Computed values

r²SCAN-D4/SMD//B3LYP-D4 with no outer waters run on aqueous conversion of [Zn(CH2N5)(OH)(H2O)3] (distorted trigonal bipyramidal, singlet, ligand bound by 1 ring N) to [Zn(CH3N5)(OH)2(H2O)] (tetrahedral, singlet, ligand bound by 1 ring N, protonated at ring N), balanced by liquid water; ligand, in any protonation state: 5-aminotetrazolate (remark: not checked against measurements) finished: standard Gibbs energy change at 25 °C = 7.4 kJ/mol